With HSEsol+SOC, we obtain for the (010) surface of VAu (P21/m) (6.9 Å film) a work function φ of 4.23 eV.

Calculations on the Ta<sub>2</sub>Mo(100) surface (P4/nmm, No. 129) (8.0 Å thin film) with LDA yield a work function φ of 3.50 eV.

Calculations on the TbNiAl<sub>2</sub>(001) surface (Cmcm, No. 63) (3.4 Å thin film) with HSE06 yield a work function φ of 3.85 eV.

Calculations on the MgPd<sub>2</sub>Cu(110) surface (Fm-3m, No. 225) (6.4 Å thin film) with r2SCAN yield a work function φ of 4.40 eV.

Calculations on a two-dimensional structure of Hf<sub>2</sub>TiSe<sub>4</sub>Te<sub>2</sub> (C2/m, No. 12) (1 ML) with r2SCAN+D3(BJ) yield a work function φ of 5.13 eV.

Calculations on the Sr<sub>2</sub>Sc<sub>2</sub>Bi<sub>2</sub>S(100) surface (I4/mmm, No. 139) (12.2 Å thin film) with r2SCAN yield a work function φ of 2.92 eV.

With LDA, we obtain for a two-dimensional structure of Hf<sub>2</sub>TaSe<sub>6</sub> (C2/m, No. 12) (1 ML) (remark: doubtful) a work function φ of 5.22 eV.

Calculations on the RuIr<sub>2</sub>Cu<sub>2</sub>Al<sub>4</sub>(100) surface (I-4m2, No. 119) (4.0 Å thin film) with PBEsol yield a work function φ of 4.47 eV.

With r2SCAN, we obtain for the Nb<sub>7</sub>Mn<sub>6</sub>(10-11) surface (R-3m, No. 166) (8.4 Å thin film) a work function φ of 4.14 eV.

With r2SCAN, we obtain for the (110) surface of Zr2PdAl (P4/mmm) (10.6 Å film) a work function φ of 3.88 eV.

With r2SCAN, we obtain for the V<sub>3</sub>Mo<sub>2</sub>Rh(101) surface (P4/mmm, No. 123) (5.7 Å thin film) a work function φ of 3.77 eV.

Calculations on the UWC<sub>2</sub>(001) surface (Pnma, No. 62) (11.0 Å thin film) with PBEsol yield a work function φ of 4.86 eV.

Calculations on a film with its surfaces parallel to the (100) planes of AgIn (roughly 13 angstroms thick, using the ordered phase's crystallographic axes, outermost indium atoms replaced by aluminum) with HSE06 yield a work function φ of 4.30 eV.

With LDA, we obtain for the neutral W<sub>Se</sub> defect (site 3 of 6) in a sheet of PdZrWSe<sub>6</sub> (27-atom host supercell) a work function φ of 5.35 eV.

With HSE06, we obtain for the Y<sub>2</sub>IrNi(010) surface (Amm2, No. 38) (7.7 Å thin film) a work function φ of 3.23 eV.

Calculations on the Y<sub>3</sub>Al(311) surface (Pm-3m, No. 221) (8.5 Å thin film) with PBEsol yield a work function φ of 3.20 eV.

Calculations on the Hf<sub>3</sub>ZrC<sub>2</sub>N<sub>2</sub>(11-20) surface (R3m, No. 160) (4.8 Å thin film) with HSE06 yield a work function φ of 3.27 eV.

With PBEsol, we obtain for the MgZrPd<sub>2</sub>(110) surface (P4/mmm, No. 123) (6.8 Å thin film) a work function φ of 4.03 eV.

Calculations on the Hf<sub>5</sub>Te<sub>4</sub>(101) surface (I4/m, No. 87) (14.1 Å thin film) with HSE06 yield a work function φ of 3.66 eV.

With HISS, we obtain for the (101) surface of Y8InSe4 (I4/m) (7.5 Å film) a work function φ of 2.94 eV.

Calculations on the WPtNi(100) surface (I4mm, No. 107) (5.4 Å thin film) with vdW-DF3-opt2 yield a work function φ of 5.08 eV.

With PBEsol, we obtain for the (10-10) surface of Pt2In3 (P-3m1) (11.8 Å film) a work function φ of 4.63 eV.

With vdW-DF-cx, we obtain for the TiNbMo<sub>2</sub>N<sub>4</sub>(11-20) surface (P-6m2, No. 187) (5.7 Å thin film) a work function φ of 3.43 eV.

With PBEsol, we obtain for the (0001) surface of Au6Zn8Ga (R-3) (10.7 Å film) a work function φ of 4.37 eV.

Calculations on the Hg2CuTi-type Mn<sub>2</sub>CoGe(110) surface (6.0 Å thin film) with PBEsol (remark: doubtful) yield a work function φ of 4.69 eV.

Calculations on a two-dimensional structure of MoReS<sub>3</sub>Se (Cm, No. 8) (2L) with r2SCAN+SOC (remark: doubtful) yield a work function φ of 4.28 eV.

Calculations on the LaZr<sub>2</sub>Ir<sub>2</sub>(100) surface (I4/mmm, No. 139) (9.0 Å thin film) with r2SCAN yield a work function φ of 3.55 eV.

Calculations on the (100) surface of PdZrAs2 (P4/nmm) (3.9 Å film) with PBEsol yield a work function φ of 4.47 eV.

With LDA, we obtain for a (100) film of BaAg3In (about 8 Å thick) a work function φ of 3.84 eV.

Calculations on the SrLa<sub>5</sub>In<sub>4</sub>(110) surface (P4/mmm, No. 123) (5.5 Å thin film) with r2SCAN+D3(BJ)-ATM+SOC yield a work function φ of 2.97 eV.

Calculations on the Ta<sub>2</sub>RuAl<sub>3</sub>(10-10) surface (P6<sub>3</sub>/mmc, No. 194) (8.8 Å thin film) with optB88-vdW yield a work function φ of 3.96 eV.

Calculations on the (10-10) surface of LaVN2 (P3121) (16.0 Å film) with LDA yield a work function φ of 3.55 eV.